According to transition-state theory on r2SCAN+rVV10, MoO2Cl2 adsorbed on a full inhibitor layer of methanesulfonic acid (bound by MeSO3H + NH2* → CH3SO3* + NH3; 3.4 per nm²), less one molecule per cell, on a-Si<sub>3</sub>N<sub>4</sub> surface bearing 4.3 NH<sub>2</sub> groups and 4.3 NH groups per nm² (1.16 nm² cell) (remark: not checked against measurements; one patch of a glass that a learned potential made; the slab has a lower form; with estimated vibrations) has an Arrhenius parameter E<sub>a</sub> of molecular desorption at 400 °C of 1.07 eV, a log10 of the attempt frequency for molecular desorption in s⁻¹ at 400 °C of 18.2, a log10 of the molecular desorption rate constant in s⁻¹ at 250 °C of 7.8, a log10 of the molecular desorption rate constant in s⁻¹ at 400 °C of 10.2 and a log10 of the molecular desorption rate constant in s⁻¹ at 550 °C of 11.6.
At the transition-state theory on rev-vdW-DF2//r2SCAN+rVV10 level, Mo(CO)6 adsorbed on a full inhibitor layer of 3-hexyne (bound by hexyne → C6H9* + ½ H2; 3.4 per nm²), less one molecule per cell, on clean (110) facet of W (1.48 nm² cell) (remark: not checked against measurements; the adsorbed molecule has taken so much charge that it has all but reacted; with estimated vibrations) shows an Arrhenius parameter E<sub>a</sub> of molecular desorption at 250 °C of 3.41 eV, a log10 of the molecular desorption rate constant in s⁻¹ at 150 °C of -21.2, a log10 of the molecular desorption rate constant in s⁻¹ at 250 °C of -13.4 and a log10 of the molecular desorption rate constant in s⁻¹ at 350 °C of -8.1.
According to transition-state theory on r2SCAN+rVV10, bis(ethylcyclopentadienyl)ruthenium adsorbed on a full inhibitor layer of 1,2-ethanedithiol (bound by ethanedithiol → C2H5S2* + ½ H2; 3.2 per nm²), less one molecule per cell, on clean (0001) facet of Ru (1.57 nm² cell) (remark: not checked against measurements; with estimated vibrations) has an Arrhenius parameter E<sub>a</sub> of molecular desorption at 250 °C of 1.13 eV, a log10 of the attempt frequency for molecular desorption in s⁻¹ at 250 °C of 18.2, a log10 of the molecular desorption rate constant in s⁻¹ at 150 °C of 4.8, a log10 of the molecular desorption rate constant in s⁻¹ at 250 °C of 7.4 and a log10 of the molecular desorption rate constant in s⁻¹ at 350 °C of 9.1.
According to transition-state theory on optB88-vdW//r2SCAN+rVV10, butanoic acid adsorbed on OH-terminated amorphous HfO<sub>2</sub> (6.7 OH nm⁻²) (1.19 nm² cell) (remark: not checked against measurements; one patch of a glass that a learned potential made) has an Arrhenius parameter E<sub>a</sub> of molecular desorption at 250 °C of 1.49 eV, a log10 of the molecular desorption rate constant in s⁻¹ at 150 °C of 0.7, a log10 of the molecular desorption rate constant in s⁻¹ at 250 °C of 4.1, a log10 of the molecular desorption rate constant in s⁻¹ at 350 °C of 6.4 and a log10 of the molecular desorption rate constant in s⁻¹ at 450 °C of 8.0.
At the transition-state theory on rev-vdW-DF2//r2SCAN+rVV10 level, (2,4-dimethylpentadienyl)(ethylcyclopentadienyl)ruthenium adsorbed on a full inhibitor layer of bis(dimethylamino)dimethylsilane (bound by SiMe2(NMe2)2 → SiC4H12N* + C2H6N*; 1.1 per nm²), less one molecule per cell, on bare (100) face of TiN (1.78 nm² cell) (remark: not checked against measurements; its electronic state is in doubt; with estimated vibrations) shows an Arrhenius parameter E<sub>a</sub> of molecular desorption at 250 °C of 0.88 eV, a log10 of the molecular desorption rate constant in s⁻¹ at 150 °C of 8.4, a log10 of the molecular desorption rate constant in s⁻¹ at 250 °C of 10.4 and a log10 of the molecular desorption rate constant in s⁻¹ at 350 °C of 11.8.
According to transition-state theory on optB88-vdW//r2SCAN+rVV10, bis(tert-butylimido)bis(dimethylamido)molybdenum adsorbed on clean (111) facet of Pt (1.07 nm² cell) (remark: not checked against measurements; its electronic state is in doubt) has an Arrhenius parameter E<sub>a</sub> of molecular desorption at 250 °C of 3.04 eV, a log10 of the molecular desorption rate constant in s⁻¹ at 150 °C of -11.9, a log10 of the molecular desorption rate constant in s⁻¹ at 250 °C of -5.0, a log10 of the molecular desorption rate constant in s⁻¹ at 350 °C of -0.3 and a log10 of the molecular desorption rate constant in s⁻¹ at 450 °C of 3.1.
According to transition-state theory on ωB97M-V//r2SCAN+rVV10, dichlorobis(cyclopentadienyl)hafnium adsorbed on a full inhibitor layer of (dimethylamino)trimethylsilane (bound by SiMe3(NMe2) + H* → SiC3H9* + C2H7N; 2.8 per nm²) on amorphous SiO2 with 4.1 OH per nm² (1.45 nm² cell) (remark: not checked against measurements; one patch of a glass that a learned potential made; the slab has a lower form; with estimated vibrations) has an Arrhenius parameter E<sub>a</sub> of molecular desorption at 250 °C of 0.65 eV, a log10 of the molecular desorption rate constant in s⁻¹ at 150 °C of 9.9, a log10 of the molecular desorption rate constant in s⁻¹ at 250 °C of 11.4 and a log10 of the molecular desorption rate constant in s⁻¹ at 350 °C of 12.4.
At the transition-state theory on optB88-vdW//r2SCAN+rVV10 level, SiH3Cl adsorbed on amorphous Al2O3 with 7.2 OH per nm² (1.11 nm² cell) (remark: not checked against measurements; includes a surface proton's move; one patch of a glass that a learned potential made; the slab has a lower form) shows an Arrhenius parameter E<sub>a</sub> of molecular desorption at 250 °C of 0.87 eV, a log10 of the molecular desorption rate constant in s⁻¹ at 150 °C of 6.6, a log10 of the molecular desorption rate constant in s⁻¹ at 250 °C of 8.6, a log10 of the molecular desorption rate constant in s⁻¹ at 350 °C of 9.9 and a log10 of the molecular desorption rate constant in s⁻¹ at 450 °C of 10.9.
At the transition-state theory on r2SCAN+rVV10 level, HfCl4 adsorbed on a full inhibitor layer of ethanol (bound by EtOH + OH* → C2H5O* + H2O; 4.7 per nm²), less one molecule per cell, on OH-terminated amorphous Ta<sub>2</sub>O<sub>5</sub> (4.7 OH nm⁻²) (1.27 nm² cell) (remark: not checked against measurements; one patch of a glass that a learned potential made; the slab has a lower form; with estimated vibrations) shows an Arrhenius parameter E<sub>a</sub> of molecular desorption at 250 °C of 1.37 eV, a log10 of the attempt frequency for molecular desorption in s⁻¹ at 250 °C of 17.5, a log10 of the molecular desorption rate constant in s⁻¹ at 150 °C of 1.1, a log10 of the molecular desorption rate constant in s⁻¹ at 250 °C of 4.3 and a log10 of the molecular desorption rate constant in s⁻¹ at 350 °C of 6.4.
At the transition-state theory on rev-vdW-DF2//r2SCAN+rVV10 level, tetrakis(tert-butoxo)hafnium adsorbed on hydroxylated m-ZrO<sub>2</sub>(-111), bridging OH coverage 4.5 nm⁻² (1.33 nm² cell) (remark: not checked against measurements; includes a rearrangement of the surface) shows an Arrhenius parameter E<sub>a</sub> of molecular desorption at 250 °C of 1.89 eV, a log10 of the molecular desorption rate constant in s⁻¹ at 150 °C of 2.1, a log10 of the molecular desorption rate constant in s⁻¹ at 250 °C of 6.4, a log10 of the molecular desorption rate constant in s⁻¹ at 350 °C of 9.3 and a log10 of the molecular desorption rate constant in s⁻¹ at 450 °C of 11.4.
According to transition-state theory on r2SCAN+rVV10, tetrakis(dimethylamido)hafnium adsorbed on a full inhibitor layer of diethyl sulfide (bound by Et2S → C4H9S* + ½ H2; 2.7 per nm²), less one molecule per cell, on clean (111) facet of Cu (1.48 nm² cell) (remark: not checked against measurements; with estimated vibrations) has an Arrhenius parameter E<sub>a</sub> of molecular desorption at 250 °C of 0.92 eV, a log10 of the attempt frequency for molecular desorption in s⁻¹ at 250 °C of 19.1, a log10 of the molecular desorption rate constant in s⁻¹ at 150 °C of 8.1, a log10 of the molecular desorption rate constant in s⁻¹ at 250 °C of 10.2 and a log10 of the molecular desorption rate constant in s⁻¹ at 350 °C of 11.6.
At the transition-state theory on r2SCAN+rVV10 level, methanesulfonic acid adsorbed on bare Mo(110) (1.12 nm² cell) (remark: a lower, reacted state exists) shows an Arrhenius parameter E<sub>a</sub> of molecular desorption at 250 °C of 1.17 eV, a log10 of the attempt frequency for molecular desorption in s⁻¹ at 250 °C of 17.3, a log10 of the molecular desorption rate constant in s⁻¹ at 150 °C of 3.3, a log10 of the molecular desorption rate constant in s⁻¹ at 250 °C of 6.0, a log10 of the molecular desorption rate constant in s⁻¹ at 350 °C of 7.8 and a log10 of the molecular desorption rate constant in s⁻¹ at 450 °C of 9.1.
At the transition-state theory on optB88-vdW//r2SCAN+rVV10 level, MoCl5 adsorbed on a full inhibitor layer of acetic acid (bound by AcOH + OH* → C2H3O2* + H2O; 3.8 per nm²), less one molecule per cell, on disordered RuO2 layer on Ru(0001), with 3.8 OH per nm² (a model of ruthenium's native oxide) (1.57 nm² cell) (remark: not checked against measurements; its electronic state is in doubt; one patch of a glass that a learned potential made; the reference layer relaxed to a lower form; with estimated vibrations) shows an Arrhenius parameter E<sub>a</sub> of molecular desorption at 400 °C of 1.78 eV, a log10 of the molecular desorption rate constant in s⁻¹ at 250 °C of 1.8, a log10 of the molecular desorption rate constant in s⁻¹ at 400 °C of 5.6 and a log10 of the molecular desorption rate constant in s⁻¹ at 550 °C of 8.1.
According to transition-state theory on rev-vdW-DF2//r2SCAN+rVV10, MoO2Cl2 adsorbed on a full inhibitor layer of ethanol (bound by EtOH + OH* → C2H5O* + H2O; 4.1 per nm²) on OH-terminated amorphous TiO<sub>2</sub> (4.1 OH nm⁻²) (1.46 nm² cell) (remark: not checked against measurements; one patch of a glass that a learned potential made; with estimated vibrations) has an Arrhenius parameter E<sub>a</sub> of molecular desorption at 400 °C of 0.85 eV, a log10 of the molecular desorption rate constant in s⁻¹ at 250 °C of 9.7, a log10 of the molecular desorption rate constant in s⁻¹ at 400 °C of 11.5 and a log10 of the molecular desorption rate constant in s⁻¹ at 550 °C of 12.7.
At the transition-state theory on optB88-vdW//r2SCAN+rVV10 level, trimethoxy(propyl)silane adsorbed on Mo native oxide, modeled as a-MoO<sub>3</sub> with 4.1 OH/nm² (1.46 nm² cell) (remark: not checked against measurements; one patch of a glass that a learned potential made) shows an Arrhenius parameter E<sub>a</sub> of molecular desorption at 250 °C of 1.12 eV, a log10 of the molecular desorption rate constant in s⁻¹ at 150 °C of 6.3, a log10 of the molecular desorption rate constant in s⁻¹ at 250 °C of 8.9, a log10 of the molecular desorption rate constant in s⁻¹ at 350 °C of 10.6 and a log10 of the molecular desorption rate constant in s⁻¹ at 450 °C of 11.8.
At the transition-state theory on ωB97M-V//r2SCAN+rVV10 level, SiH4 adsorbed on amorphous Si2N2O with 1.7 NH2, 3.4 OH and 3.4 NH per nm² (1.18 nm² cell) (remark: not checked against measurements; one patch of a glass that a learned potential made; the slab has a lower form) shows an Arrhenius parameter E<sub>a</sub> of molecular desorption at 250 °C of 0.23 eV, a log10 of the molecular desorption rate constant in s⁻¹ at 150 °C of 11.6, a log10 of the molecular desorption rate constant in s⁻¹ at 250 °C of 12.2, a log10 of the molecular desorption rate constant in s⁻¹ at 350 °C of 12.5 and a log10 of the molecular desorption rate constant in s⁻¹ at 450 °C of 12.7.